* auricupride (AuCu3), Mg_Cu, Mg doping level: 16.7%: r2SCAN meta-GGA density of states within about 0.4 eV of the Fermi energy 0.293 states/eV per atom
* MgY3Ni8 (Cm), neutral Y vacancy (next to 3 Mg, 12 Ni and 1 Y), 36-atom cell: r2SCAN meta-GGA density of states within about 0.4 eV of the Fermi energy 0.850 states/eV per atom
* monoclinic GaNi2S3 (No. 9), neutral S_Ni (site 1 of 2), supercell size: 36 atoms: r2SCAN meta-GGA density of states within about 0.4 eV of the Fermi energy 0.679 states/eV per atom
* H-phase AlCTi2, Ru_Ti, sublattice concentration 1/16: HSE06 hybrid DFT density of states within about 0.4 eV of the Fermi energy 0.317 states/eV per atom
* tetragonal AlCuLaSi2 (No. 119), neutral Va_Al, supercell size: 25 atoms: r2SCAN+SOC density of states within about 0.4 eV of the Fermi energy 0.412 states/eV per atom
* monoclinic Co7V3 (No. 12), Cr_V (next to 12 Co), sublattice concentration 1/9: optPBE-vdW density of states within about 0.4 eV of the Fermi energy 1.073 states/eV per atom
* rhombohedral AgMg4Pt2 (No. 166), Cd_Ag, sublattice concentration 1/4: DFT-LDA density of states within about 0.4 eV of the Fermi energy 0.344 states/eV per atom
* HfZrTiN3 (P2/m): r2SCAN meta-GGA density of states within about 0.4 eV of the Fermi energy 0.341 states/eV per atom
* LaRhSn5 (P4/mmm): DFT (PBEsol) density of states within about 0.4 eV of the Fermi energy 0.485 states/eV per atom
* Ti4CrCN4 (R-3m): r2SCAN meta-GGA density of states within about 0.4 eV of the Fermi energy 0.355 states/eV per atom, spin polarization near the Fermi level -13.92 %, maximum site-projected spin moment 2.347 μ_B
* CrPt2Al4 (C2/m): MS-B86bl density of states within about 0.4 eV of the Fermi energy 0.192 states/eV per atom, maximum site-projected spin moment 3.082 μ_B
* cubic InNiSn (No. 216), neutral Sn_In, supercell size: 24 atoms: HSEsol density of states within about 0.4 eV of the Fermi energy 0.297 states/eV per atom
* tetragonal LaNNiSi (No. 129), neutral Va_Ni, supercell size: 32 atoms: DFT (PBEsol) density of states within about 0.4 eV of the Fermi energy 0.442 states/eV per atom
* rhombohedral CaNi4O8 (No. 166), Au_Ni (site 1 of 2), sublattice concentration 1/8: optB86b-vdW density of states within about 0.4 eV of the Fermi energy 0.437 states/eV per atom, spin polarization near the Fermi level 40.69 %, net spin magnetic moment per cell 4.831 μ_B, maximum site-projected spin moment 1.355 μ_B
* hexagonal CuGaZr (No. 187): HSE06 hybrid DFT density of states within about 0.4 eV of the Fermi energy 0.314 states/eV per atom
* tetragonal Pd3Pt2 (No. 139), neutral Va_Pt, supercell size: 25 atoms: HSE06 hybrid DFT density of states within about 0.4 eV of the Fermi energy 1.194 states/eV per atom
* monoclinic As4NiPdSr2 (No. 6), Pt_Pd, sublattice concentration 1/4: HSE06 hybrid DFT density of states within about 0.4 eV of the Fermi energy 0.299 states/eV per atom
* Pd10ZnAg (C2/m): DFT (PBEsol) density of states within about 0.4 eV of the Fermi energy 1.264 states/eV per atom, shear modulus (VRH average) 53.76 GPa, E_Hill 147.3 GPa, highest Γ-point phonon frequency of the simulation cell 230.5 1/cm, ΔH_mix relative to Pd5Zn (C2/m) and Pd5Ag (C2/m) -3.233 meV/atom, Hill-averaged Poisson ratio 0.370
* Zr5TiC6 (P-1), O substituting for C (next to 6 Zr), 1 in 18: HSE06 hybrid DFT density of states within about 0.4 eV of the Fermi energy 0.120 states/eV per atom
* cubic Cr6GaGe (No. 200), Pb_Ga, sublattice concentration 1/4: DFT-LDA density of states within about 0.4 eV of the Fermi energy 0.754 states/eV per atom
* tetragonal CoFeNiPd (No. 99), neutral Va_Pd, supercell size: 32 atoms: r2SCAN meta-GGA density of states within about 0.4 eV of the Fermi energy 0.768 states/eV per atom, spin polarization near the Fermi level -64.45 %, net spin magnetic moment per cell 47.39 μ_B, maximum site-projected spin moment 3.037 μ_B
* MoReS3Te (Pm): vdW-DF-C09 density of states within about 0.4 eV of the Fermi energy 0.432 states/eV per atom
* VTa4NbC6 (P3m1), Ti substituting for V, 1 in 4: HSEsol density of states within about 0.4 eV of the Fermi energy 0.255 states/eV per atom
* YbH2O2Cl (P21/m): HSEsol density of states within about 0.4 eV of the Fermi energy 0.388 states/eV per atom